Relaxed structures from a DFT study of these cases:
- a Ge dangling bond (backed by three Ge) with added F near the interface of GeO2 on Ge(001) (model 2)
- a Ge dangling bond (backed by three Ge) near the interface of GeO2 on Ge(001) (model 2)

They can include metastable forms and reference structures, such as a clean host or a free molecule. Learned potentials proposed many of the starting structures, and made any amorphous part.

A periodic cell (FGe124H3O64), relaxed in HSE06:
192
Lattice="11.3532 0 0 0 11.3532 0 -0.3471 0.6245 28.2975" pbc="T T T"
O 11.115 2.511 0.095
Ge 4.577 4.326 0.111
Ge 7.648 1.678 0.193
O 6.217 8.172 0.153
O 0.66 8.366 0.195
O 3.995 9.809 0.353
O 9.85 10.157 0.899
O 9.542 4.507 1.036
Ge 2.904 5.701 1.415
Ge 5.209 8.967 1.352
Ge 11.066 9.012 1.545
Ge 5.864 2.831 1.555
Ge 8.402 5.722 1.645
Ge 8.707 11.34 1.631
Ge 2.251 0.756 1.768
Ge 0.382 2.438 1.761
Ge 1.373 4.413 2.844
Ge 4.116 7.284 2.845
Ge 6.905 10.152 2.818
Ge 9.808 7.315 2.856
Ge 4.197 1.646 2.962
Ge 1.287 10.222 3.006
Ge 9.92 1.5 3.124
Ge 6.97 4.39 3.078
Ge 11.258 5.855 4.238
Ge 5.575 0.177 4.349
Ge 2.712 8.691 4.302
Ge 8.318 8.684 4.266
Ge 8.455 2.991 4.415
Ge 2.803 3.106 4.369
Ge 5.541 5.91 4.357
Ge 11.263 0.125 4.571
Ge 1.288 7.267 5.726
Ge 4.16 10.088 5.748
Ge 1.392 1.634 5.796
Ge 6.987 1.588 5.792
Ge 9.89 4.446 5.754
Ge 4.149 4.501 5.817
Ge 6.999 7.28 5.772
Ge 9.739 10.047 5.795
Ge 2.77 0.179 7.181
Ge -0.056 3.033 7.194
Ge 5.574 3.04 7.183
Ge 8.437 5.847 7.158
Ge 2.703 5.886 7.202
Ge 11.199 8.647 7.171
Ge 5.576 8.691 7.187
Ge 8.387 11.51 7.21
Ge 1.291 10.114 8.543
Ge 4.165 1.607 8.608
Ge 9.847 1.591 8.582
Ge 1.321 4.445 8.643
Ge 7.004 4.448 8.588
Ge 9.827 7.234 8.629
Ge 4.157 7.274 8.606
Ge 6.98 10.11 8.633
Ge 2.747 3.015 10.046
Ge 8.42 3.019 9.976
Ge 5.577 5.844 10.031
Ge 2.715 8.71 9.953
Ge 8.39 8.654 10.022
Ge -0.092 11.525 10.011
Ge 5.579 11.559 10.024
Ge -0.108 5.837 10.061
Ge 6.995 1.65 11.422
Ge 9.796 4.407 11.444
Ge 1.352 7.29 11.403
Ge 4.13 10.115 11.365
Ge 9.835 10.071 11.402
Ge 1.321 1.592 11.463
Ge 4.174 4.422 11.484
Ge 6.966 7.266 11.481
Ge 8.373 11.499 12.743
Ge 2.767 5.906 12.848
Ge -0.077 8.661 12.821
Ge 5.479 8.704 12.825
Ge 2.785 11.509 12.833
Ge -0.135 3.005 12.863
Ge 5.611 3.035 12.935
Ge 8.385 5.813 12.883
Ge 9.77 1.5 14.181
Ge 1.285 4.527 14.206
Ge 9.906 7.193 14.231
Ge 1.389 10.049 14.213
Ge 6.913 10.155 14.164
Ge 4.244 1.495 14.3
Ge 6.984 4.47 14.429
Ge 4.124 7.315 14.363
Ge 2.726 3.02 15.429
Ge 8.261 8.558 15.368
Ge -0.034 11.501 15.494
Ge 8.396 2.894 15.633
Ge -0.105 5.84 15.797
Ge 5.842 6.262 15.803
Ge 2.675 8.68 15.814
Ge 5.636 11.44 15.835
O 7.142 7.417 16.099
F 3.771 4.137 16.319
Ge 1.196 1.766 16.81
O 8.823 9.422 16.787
Ge 10.106 3.988 16.95
Ge 7.07 1.586 17.186
Ge 10.38 10.088 17.226
Ge 1.052 7.454 17.292
Ge 4.045 10.112 17.257
O 0.05 2.92 17.528
O 5.301 6.227 17.49
O -0.018 8.747 17.861
O 5.974 2.711 18.057
Ge 2.612 0.541 18.363
O 9.227 4.289 18.451
O 4.586 8.936 18.494
O 10.003 11.24 18.489
O 1.639 6.632 18.752
Ge 5.311 7.374 18.81
Ge 8.379 0.449 18.906
O 7.351 10.372 18.997
O 3.375 1.994 19.066
Ge 5.014 2.396 19.475
O 1.63 10.994 19.509
O 6.799 7.749 19.659
O 4.41 6.428 19.985
Ge 9.841 4.262 20.074
O 5.633 0.922 20.186
H 8.534 1.187 20.23
O 10.759 5.736 20.286
Ge 1.147 5.916 20.274
Ge 7.294 9.277 20.331
O 10.82 2.866 20.462
O 1.837 4.309 20.544
O 5.142 3.654 20.649
O 8.427 4.032 21.047
O 8.855 9.078 21.048
Ge 1.097 11.266 21.142
Ge 5.017 5.301 21.166
Ge 0.929 3.059 21.394
O 10.751 11.052 21.39
O 1.683 1.509 21.554
O 1.573 6.908 21.645
O 6.348 10.011 21.623
Ge 5.704 11.616 21.789
O 6.506 5.835 21.883
O 1.81 9.979 22.048
Ge 9.754 9.941 22.277
Ge 7.869 4.914 22.43
O 3.981 8.306 22.352
O 3.854 5.392 22.458
O 4.181 11.326 22.567
O 6.488 1.47 22.742
Ge 2.983 6.878 22.668
Ge 3.331 9.85 22.844
O 9.207 5.909 22.912
O 0.503 3.586 22.996
O 10.396 8.596 23.17
O 8.809 10.965 23.332
O 7.445 3.902 23.771
Ge 9.349 7.368 23.838
O 7.706 7.967 24.007
Ge 6.719 2.389 24.193
O 0.622 11.061 24.269
O 2.645 6.975 24.381
H 1.356 10.447 24.431
O 3.005 9.757 24.577
Ge 0.923 3.282 24.654
O 2.576 2.734 24.759
Ge 8.468 11.24 25.018
O 7.847 1.511 25.185
O 5.341 2.809 25.16
O 10.209 7.068 25.303
O 0.693 4.825 25.393
Ge 3.367 8.223 25.375
O 5.115 8.153 25.382
Ge 6.824 8.505 25.416
O -0.093 2.128 25.475
O 7.159 10.215 25.577
Ge 0.116 11.77 25.768
Ge 3.815 2.751 25.975
O 9.85 11.156 26.087
Ge 10.772 5.693 26.181
O 9.385 4.693 26.55
O 7.524 7.574 26.712
O 2.53 8.165 26.886
O 3.82 1.308 26.969
O 3.518 4.131 27.008
O 1.265 11.356 27.022
H 6.633 1.816 27.219
O 0.169 6.367 27.592
O 5.349 6.102 27.677
Ge 2.68 11.79 27.994
Ge 9.18 3.869 28.083
Ge 1.318 7.607 28.057
Ge 6.613 7.228 28.161
